{"compound": "OH-terminated amorphous SiO₂ (4.1 OH nm⁻²)", "system": "reaction O-H* + GaMe3 → O-GaMe2* + CH4 (first ligand exchange), 1.45 nm² cell", "method": "RPBE//r2SCAN+rVV10", "remark": "not checked against measurements; one patch of a glass that a learned potential made", "binding energy of the reactant to the surface (negative if bound) [eV]": 0.06, "E(separated products) − E(separated reactants) [eV]": -1.25, "ΔE_rxn (separated reactants → separated products, best site found) [eV]": -1.10, "ΔE_rxn from separated reactants to products still adsorbed on the surface [eV]": -1.13, "desorption energy of the gas-phase product [eV]": -0.12}
{"compound": "H-terminated 4H-SiC(0001̄) with bilayer steps", "system": "reaction Cl(g) + H* → HCl(g) (abstraction by a radical) at a surface Si atom at a step's edge, 2.62 nm² cell", "method": "r2SCAN+rVV10", "remark": "not checked against measurements; a carrier lies partly on the slab's underside; the surface has already gained unpaired spins", "E_ads of the unreacted molecule (negative = bound) [eV]": -1.24}
{"compound": "clean amorphous HfO₂ surface", "system": "etch step *Hf + *OH + HCl(g) → *Hf-Cl + H2O(g) (HCl turning OH into H2O; once the site has reacted with 1 HCl), 1.19 nm² cell", "method": "rev-vdW-DF2//r2SCAN+rVV10", "remark": "not checked against measurements; one patch of a glass that a learned potential made", "adsorption energy E_ads prior to reaction, with negative values for exothermic adsorption [eV]": -0.38, "E_rxn, isolated reactants to isolated products [eV]": 0.17, "reaction energy to the adsorbed products, referenced to the separated reactants, excluding desorption [eV]": -0.13, "product desorption energy [eV]": 0.30}
{"compound": "clean Si(001)-2×1, with one Ge atom just under the site", "system": "reaction SiH2Cl2(g) → SiHCl2* + H* (dissociative adsorption) at the two atoms of one dimer (bare Si and bare Si), 2.36 nm² cell", "method": "HSE06-D3(BJ)//r2SCAN+rVV10", "remark": "not checked against measurements", "E_ads of the unreacted molecule (negative = bound) [eV]": -0.62, "reaction energy from separated reactants to product [eV]": -2.51}
{"compound": "Si(100)-(2×1):OH,H with one OH and one H per dimer and the OH groups aligned along one side of the row", "system": "reaction O-H* + HfCl4 → O-HfCl3* + HCl (first ligand exchange), 1.18 nm² cell", "method": "r2SCAN+rVV10", "remark": "not checked against measurements", "E_ads of the unreacted molecule (negative = bound) [eV]": -1.23, "energy of reaction between isolated reactants and isolated products [eV]": -0.47, "reaction energy to the adsorbed product state, referenced to the separated reactants, before desorption [eV]": -0.76, "desorption energy of the gaseous product [eV]": 0.29}
{"compound": "F-terminated wurtzite ZnO(101̄0) with 11.9 F/nm²", "system": "ligand transfer F* + B(CH3)3 → CH3* + BF(CH3)2, which hands CH3 to a top Zn atom (originally bonded to 4 F and 1 O), 1.34 nm² cell", "method": "ωB97M-V//r2SCAN+rVV10", "remark": "not checked against measurements; the surface is metastable, as it has a lower form", "adsorption energy E_ads prior to reaction, with negative values for exothermic adsorption [eV]": -0.48, "E_rxn, isolated reactants to isolated products [eV]": -0.02, "reaction energy to the adsorbed products, referenced to the separated reactants, excluding desorption [eV]": -0.64, "product desorption energy [eV]": 0.62, "reaction energy from the separated reactants to the separated products, in the surface's lowest form found [eV]": -0.15}
{"compound": "clean Si(001)-2×1", "system": "reaction SiH3CH3(g) → SiH2CH3* + H* (dissociative adsorption; SiH2CH3 goes to the Sb atom and H to the Si atom) at the two atoms of one dimer (bare Si and bare Sb), 2.36 nm² cell", "method": "RPBE//r2SCAN+rVV10", "remark": "not checked against measurements", "E_ads of the unreacted molecule (negative = bound) [eV]": 0.12, "reaction energy from separated reactants to product [eV]": -0.36}
{"compound": "bare Ir(111) facet", "system": "reaction AlCl3 → AlCl2* + Cl* (dissociative adsorption), 1.02 nm² cell", "method": "RPBE//r2SCAN+rVV10", "remark": "not checked against measurements", "E_ads of the unreacted molecule (negative = bound) [eV]": -0.66, "reaction energy from separated reactants to product [eV]": -0.27, "reaction energy for the lowest-energy site found, from separated reactants to product [eV]": -0.47}
{"compound": "bare Mo(110) facet", "system": "reaction ZnEt2 → ZnEt* + Et* (dissociative adsorption), 1.12 nm² cell", "method": "r2SCAN+rVV10", "remark": "not checked against measurements", "E_ads of the unreacted molecule (negative = bound) [eV]": -2.04, "reaction energy from separated reactants to product [eV]": -2.80, "reaction energy for the lowest-energy site found, from separated reactants to product [eV]": -2.92}
{"compound": "bare Cu(100)", "system": "etch step SF6(g) → 2 F (each on 2 Cu) + SF4 (on 1 Cu), where the SF4 is held only through its F, with no bond from its S to the surface (SF6 breaking its S-F bond), 1.01 nm² cell", "method": "rev-vdW-DF2//r2SCAN+rVV10", "remark": "not checked against measurements", "adsorption energy E_ads prior to reaction, with negative values for exothermic adsorption [eV]": -0.16, "reaction energy relative to the separated reactants [eV]": -2.48}
{"compound": "unpassivated clean GaAs(110) surface", "system": "reaction PH3(g) → PH2* + H* (dissociative adsorption; PH2 goes to the Ga atom and H to the As atom) at two top atoms that surface each other across a trough (bare Ga and bare As), 1.35 nm² cell", "method": "r2SCAN+rVV10", "remark": "not checked against measurements", "E_ads of the unreacted molecule (negative = bound) [eV]": -0.82, "reaction energy from separated reactants to product [eV]": -0.28}
{"compound": "bare anatase TiO2(101)", "system": "etch step *TiF2 + HF(g) → *TiF2-F + H (on 1 O) (HF splitting its H-F bond; once the site has reacted with 2 HF), 1.16 nm² cell", "method": "HSE06-D3(BJ)//r2SCAN+rVV10", "remark": "not checked against measurements", "adsorption energy E_ads prior to reaction, with negative values for exothermic adsorption [eV]": -0.61, "reaction energy relative to the separated reactants [eV]": -0.28}
{"compound": "H-passivated In₀.₅Ga₀.₅P(001) with a 2×2 reconstruction", "system": "reaction PH3(g) + H* → PH2* + H2(g) (exchange with a surface group; the molecule's H atom bonds to the surface group's H atom, and the rest of the molecule stays on the surface) at a surface P atom, one H on each dimer, 1.28 nm² cell", "method": "r2SCAN+rVV10", "remark": "not checked against measurements; one random arrangement of the alloy", "E_ads of the unreacted molecule (negative = bound) [eV]": -0.37, "energy of reaction between isolated reactants and isolated products [eV]": 0.54, "reaction energy to the adsorbed product state, referenced to the separated reactants, before desorption [eV]": 0.51, "desorption energy of the gaseous product [eV]": 0.03}
{"compound": "clean Ge(001)-(2×1) under +1.5% biaxial strain", "system": "reaction PH3(g) → PH2* + H* (dissociative adsorption) at the two atoms of one dimer (bare Ge and bare Ge), 2.64 nm² cell", "method": "HSE06-D3(BJ)//r2SCAN+rVV10", "remark": "not checked against measurements", "E_ads of the unreacted molecule (negative = bound) [eV]": -1.12, "reaction energy from separated reactants to product [eV]": -1.61}
{"compound": "Si(001)-2x1:Cl containing one C atom in the subsurface position right below the reaction site", "system": "reaction H(g) + Cl* → HCl(g) (abstraction by a radical) at a surface Si atom, 2.36 nm² cell", "method": "HSE06-D3(BJ)//r2SCAN+rVV10 with a CCSD(T) cluster correction", "remark": "not checked against measurements", "E_ads of the unreacted molecule (negative = bound) [eV]": -0.02, "energy of reaction between isolated reactants and isolated products [eV]": -0.31, "reaction energy to the adsorbed product state, referenced to the separated reactants, before desorption [eV]": -0.53, "desorption energy of the gaseous product [eV]": 0.21}
{"compound": "β-Si3N4(0001) with 6.0 NH2 and 6.0 NH per nm²", "system": "reaction N-H* + Hf(MeCp)2Me(OMe) → N-Hf(MeCp)2(OMe)* + CH4 (first ligand exchange), 1.50 nm² cell", "method": "HSE06-D3(BJ)//r2SCAN+rVV10", "remark": "not checked against measurements", "E_ads of the unreacted molecule (negative = bound) [eV]": -0.83, "energy of reaction between isolated reactants and isolated products [eV]": -1.32, "reaction energy ΔE, separated reactants → separated products, at the most favorable site found [eV]": -1.48, "reaction energy to the adsorbed product state, referenced to the separated reactants, before desorption [eV]": -1.51, "desorption energy of the gaseous product [eV]": 0.19}
{"compound": "rutile SnO₂(110), hydroxylated with 4.7 terminal OH/nm² and 4.7 bridging OH/nm²", "system": "reaction O-Sn(NMe2)3* + H2O → O-Sn(NMe2)2(OH)* + HNMe2 (co-reactant's ligand exchange; following O-H* + Sn(NMe2)4 → O-Sn(NMe2)3* + HNMe2; the grafted Sn is bonded to one O and one OH of the surface), 1.29 nm² cell", "method": "rev-vdW-DF2//r2SCAN+rVV10", "remark": "not checked against measurements; sensitive to the slab's thickness", "E_ads of the unreacted molecule (negative = bound) [eV]": -0.76, "reaction energy ΔE, separated reactants → separated products, at the most favorable site found [eV]": -0.43, "reaction energy to the adsorbed product state, referenced to the separated reactants, before desorption [eV]": -0.28}
{"compound": "hydrogen-terminated GaN(0001) surface", "system": "reaction NH3(g) + H* → NH2* + H2(g) (exchange with a surface group; the molecule's H atom bonds to the surface group's H atom, and the rest of the molecule stays on the surface) at a surface Ga atom, H on three top atoms in four, 1.05 nm² cell", "method": "ωB97M-V//r2SCAN+rVV10", "remark": "not checked against measurements", "E_ads of the unreacted molecule (negative = bound) [eV]": -2.02, "energy of reaction between isolated reactants and isolated products [eV]": -0.40, "reaction energy to the adsorbed product state, referenced to the separated reactants, before desorption [eV]": -0.65, "desorption energy of the gaseous product [eV]": 0.24}
{"compound": "NiAl (110) surface, no adsorbates", "system": "etch step NF3(g) → F (on 1 Al) + 2 F (each on 2 Al) + N (on 2 Al and 2 Ni) (NF3 breaking its N-F bond), 0.92 nm² cell", "method": "r2SCAN+rVV10", "remark": "not checked against measurements", "adsorption energy E_ads prior to reaction, with negative values for exothermic adsorption [eV]": -0.15, "reaction energy relative to the separated reactants [eV]": -10.31}
{"compound": "hydroxylated α-Al2O3(0001), with 15.3 bridging OH per nm²", "system": "reaction O-H* + Zr(NEtMe)4 → O-Zr(NEtMe)3* + HNEtMe (first ligand exchange), 1.37 nm² cell", "method": "RPBE//r2SCAN+rVV10", "remark": "not checked against measurements", "E_ads of the unreacted molecule (negative = bound) [eV]": 1.62, "reaction energy ΔE, separated reactants → separated products, at the most favorable site found [eV]": -0.10, "reaction energy to the adsorbed product state, referenced to the separated reactants, before desorption [eV]": 1.99}
{"compound": "MgF₂(110)", "system": "ligand transfer F* + SiCl2(CH3)2 → Cl* + SiFCl(CH3)2, which hands Cl to a top Mg atom (originally bonded to 5 F), 1.58 nm² cell", "method": "HSE06-D3(BJ)//r2SCAN+rVV10", "remark": "not checked against measurements", "adsorption energy E_ads prior to reaction, with negative values for exothermic adsorption [eV]": -1.10, "reaction energy to the adsorbed products, referenced to the separated reactants, excluding desorption [eV]": -0.99}
{"compound": "bare Pt(111) facet", "system": "reaction HfCl4 → HfCl3* + Cl* (dissociative adsorption), 1.07 nm² cell", "method": "r2SCAN+rVV10", "remark": "not checked against measurements; its electronic state is in doubt", "E_ads of the unreacted molecule (negative = bound) [eV]": -2.00, "reaction energy from separated reactants to product [eV]": -1.99}
{"compound": "amorphous InGaZnO₄ surface with an OH density of 6.9 nm⁻²", "system": "etch step *Ga + *OH + HF(g) → *Ga-F + H2O(g) (HF turning OH into H2O, with its F going to Ga), 1.16 nm² cell", "method": "HSE06-D3(BJ)//r2SCAN+rVV10", "remark": "not checked against measurements; one patch of a glass that a learned potential made; the surface is metastable, as it has a lower form", "adsorption energy E_ads prior to reaction, with negative values for exothermic adsorption [eV]": -0.76, "E_rxn, isolated reactants to isolated products [eV]": -0.34, "ΔE_rxn (separated reactants → separated products, most favourable site found) [eV]": -0.36, "reaction energy to the adsorbed products, referenced to the separated reactants, excluding desorption [eV]": -0.96, "product desorption energy [eV]": 0.63}